crystal; space group; case; method; remark; result
Ga₄BP₄Sb; -; (11-20) film, thickness t ≈ 8 Å (ordered-cell indices); r2SCAN; -; IP 4.99 eV
V₃Co₇; C2/m; (100) face, 6.2 Å thick film; LDA; doubtful; "mean density of states in a window of roughly ±0.2 eV centred on EF 0.914 states/eV per atom; spin polarization near EF -34.88 %; largest atomic spin magnetic moment 0.981 μ_B"
LaGaAl₂O₆; P1̄; -; PBEsol; -; static dielectric constant ε0 11.4
Pd₂Si (palladium silicide); P31m; Co substituting for Pd (CoPd) (4-fold site), substituted fraction x = 1/18; LDA; -; mean density of states in a window of roughly ±0.4 eV centred on EF 0.305 states/eV per atom
Ti₂Nb₂C₃; C2/m; (001) face, 10.5 Å thick film; PBEsol; -; work function φ 3.47 eV
KGdPdO₃; C2/m; (100) face, 6.3 Å thick film; HSEsol; -; IP 4.22 eV
kotulskite (palladium monotelluride); P6₃/mmc; -; MS-PBEl; -; mean density of states in a window of roughly ±0.4 eV centred on EF 0.489 states/eV per atom
Ba₂LaAu; P4mm; (110) face, 5.5 Å thick film; HSE06; -; work function φ 2.34 eV
Ni4Au3; I4/mmm; (100) surface, 6.9 Å film; vdW-DF2; -; "mean density of states in a window of roughly ±0.2 eV centred on EF 1.363 states/eV per atom; spin polarization near EF -71.94 %; largest atomic spin magnetic moment 0.703 μ_B"
In₄Ga₄As₃Sb₅; Pmm2; Se substituting for Sb (SeSb) (site 2 of 5), substituted fraction x = 1/10; r2SCAN; doubtful; substitution energy E_sub -0.23 eV
BaFe₂H₆; P6/mmm; (101̄1) face, 9.2 Å thick film; r2SCAN; -; "film thickness (nucleus to nucleus) 8.379 angstrom; minimum atomic pair distance r_min 1.669 angstrom"
Ti4AlSnC2; P-6m2; neutral Al vacancy, 32-atom cell; HISS; -; mean density of states in a window of roughly ±0.4 eV centred on EF 0.377 states/eV per atom
A15 Ta₃Pt; -; neutral vacant Pt site (VPt), 32-atom supercell; optPBE-vdW; -; mean density of states in a window of roughly ±0.4 eV centred on EF 0.950 states/eV per atom
Sr₂FeNbO₆ (strontium iron niobate); P2₁/c; -; PBEsol; not the ground state; largest atomic spin magnetic moment 3.897 μ_B
LaIrSn; P6̄2m; (101̄0) face, 12.9 Å thick film; HSE06; -; mean density of states in a window of roughly ±0.2 eV centred on EF 0.597 states/eV per atom
In₄AlP₄As; I4̄m2; (100) face, 6.2 Å thick film; r2SCAN; -; calculated energy band gap 0.66 eV
ZrVS₂Se₂; P2/m; sheet, 1L; r²SCAN+D3(BJ); -; "mean NN distance 2.482 angstrom; separation of the outermost nuclei along the surface normal 3.295 angstrom; lattice parameter along the a axis 3.539 angstrom; length of lattice vector b 6.117 angstrom"
Sr₃Al₂Si₂; Immm; -; r2SCAN; -; mean density of states in a window of roughly ±0.2 eV centred on EF 0.264 states/eV per atom
Ta3Nb2TiC6; P-1; neutral C vacancy (next to 3 Nb and 3 Ta), 24-atom cell; r²SCAN+SOC; -; mean density of states in a window of roughly ±0.4 eV centred on EF 0.324 states/eV per atom
Hf₃ZrBi₂P₂; P3m1; -; HSE06; doubtful: it includes the strain energy of another functional's geometry; formation enthalpy -1.00 eV/atom
Ba₄PbSn₃O₁₂; Im3̄m; neutral interstitial Li atom (Liᵢ), 40-atom cell, μi = μi(pure element); r²SCAN+SOC; doubtful: it includes the strain energy of another functional's geometry; formation energy E_f -0.19 eV
YAuSi; P6₃/mmc; Sn substituting for Si (SnSi), substituted fraction x = 1/8; r2SCAN; -; "lattice parameter along the a axis 4.294 angstrom; unit cell dimension c 7.947 angstrom; average bond length at the dopant site (3 nearest neighbors) 2.632 angstrom; ΔV/V (per-atom volumes) 2.103 %"
BaNiO₂; P3₁21; -; HSE06; -; "polycrystalline shear modulus in the Voigt-Reuss-Hill approximation 35.03 GPa; Young's modulus (Voigt–Reuss–Hill average) 93.17 GPa; second-order elastic constant C11 132.4 GPa; second-order elastic constant C12 71.25 GPa; second-order elastic constant C13 69.83 GPa; second-order elastic constant C33 135.5 GPa"
HgAs₂; P3̄m1; -; PBEsol; -; K0 41 GPa
Ag2HfCl6; -; sheet; PBEsol; -; electron affinity 4.25 eV
Zr6AuSn; Pm-3; -; HSE06; -; mean density of states in a window of roughly ±0.4 eV centred on EF 0.626 states/eV per atom
Nb₃MoRu; Cmcm; -; PET-OMat-S (machine-learned potential); -; "polycrystalline shear modulus in the Voigt-Reuss-Hill approximation 84.71 GPa; Young's modulus (Voigt–Reuss–Hill average) 224.6 GPa; VRH Poisson's ratio 0.326; aggregate compressional wave velocity VP 5.910 km s⁻¹; aggregate shear-wave velocity VS 3.005 km s⁻¹; Debye characteristic temperature from elastic data 391.1 K"
MnZnTi₂O₆; R3; In substituting for Zn (InZn), substituted fraction x = 1/4; optPBE-vdW; doubtful: it includes the strain energy of another functional's geometry; substitution energy E_sub 1.20 eV
SrAu₄CuGa₂; R3̄m; -; r2SCAN; -; mean density of states in a window of roughly ±0.4 eV centred on EF 0.330 states/eV per atom
Mn₂AlO₆; -; (10-10) film, about 8 Å thick, orientation given in the ordered crystal's axes, with zinc in place of the outermost manganese; LDA; doubtful: the run may have ended in a false, metastable or unconverged electronic or spin state; "mean density of states in a window of roughly ±0.2 eV centred on EF 0.998 states/eV per atom; largest atomic spin magnetic moment 0.000 μ_B"
ScIn₂GaO₆; R3; -; SevenNet-0 (machine-learned potential); -; formation enthalpy -2.12 eV/atom
PtAu₄; I4/m; (101) face, 6.9 Å thick film; r²SCAN+SOC; doubtful: it includes the strain energy of another functional's geometry; surface energy per unit area 1.30 J/m2